[CoBr2(H2O)4] species in an aqueous medium, spin-3/2 octahedral complex
functional: B3LYP-D4/C-PCM with no outer waters
O–H bond length for the most positively charged H: 0.971 Å
ZPE correction: 259.6 kJ/mol
coordination number of cobalt: 6

aqueous [La(C2H7O7P2)(H2O)7]²⁺, capped square antiprismatic, singlet, ligand bound by 2 phosphoryl O, protonated at alcohol O and phosphoryl O ×3; ligand, in any protonation state: 1-hydroxyethane-1,1-diphosphonate
functional: B3LYP-D4/C-PCM with no outer waters
O–H bond length for the most positively charged H: 0.974 Å
ZPE correction: 746.8 kJ/mol
coordination number of lanthanum: 9

[Rh(NH3)2(H2O)4]³⁺(aq), singlet state, octahedral geometry
functional: B3LYP-D4/C-PCM with no outer waters
O–H bond length for the most positively charged H: 0.976 Å
ZPE correction: 482.7 kJ/mol
coordination number of rhodium: 6

[Ce(HO2)(O2)(H2O)5]⁺ dissolved in water, roughly capped square antiprismatic, singlet, ligand bound by 3 O and 1 OH, protonated at coordinated O; ligand, in any protonation state: peroxide
functional: B3LYP-D4/C-PCM with no outer waters
O–H bond length for the most positively charged H: 0.971 Å
ZPE correction: 366.6 kJ/mol
coordination number of cerium: 9

[Co(CH2N5)(OH)(H2O)4]⁺ dissolved in water, octahedral, singlet, ligand bound by 1 ring N; ligand, in any protonation state: 5-aminotetrazolate
functional: B3LYP-D4/C-PCM with no outer waters
remark: a structure keeps a stray imaginary mode
O–H bond length for the most positively charged H: 0.974 Å
ZPE correction: 449.5 kJ/mol
coordination number of cobalt: 6

[VO(SO4)(H2O)4] species in an aqueous medium, distorted octahedral, doublet, ligand bound by 1 sulfuryl O; ligand, in any protonation state: sulfate
functional: B3LYP-D4/C-PCM with no outer waters
O–H bond length for the most positively charged H: 0.972 Å
ZPE correction: 319.1 kJ/mol
coordination number of vanadium: 6

[SbOF3(OH)2]2- in aqueous media, singlet state, octahedral geometry
functional: B3LYP-D4/C-PCM with no outer waters
O–H bond length for the most positively charged H: 0.971 Å
ZPE correction: 89.6 kJ/mol
coordination number of antimony: 6